We ran scalar-relativistic r²SCAN on an isolated pair of neutral As and Au atoms (lowest electronic state found, spin-unrestricted) and found that its N↑ − N↓ at 1.4 Å separation is 2, its N↑ − N↓ at 1.5 Å separation is 2, its N↑ − N↓ at 1.6 Å separation is 2, its N↑ − N↓ at 1.8 Å separation is 2, its N↑ − N↓ at 2 Å separation is 2 and its N↑ − N↓ at 2.2 Å separation is 2.